SnZrSe4 (space group P2/m, no. 10), +3% biaxial strain parallel to (100) / DFT (LDA) / E_strain 13.01 meV atom⁻¹ / mean in-plane stress σ_∥ (positive = tensile) 2.822 GPa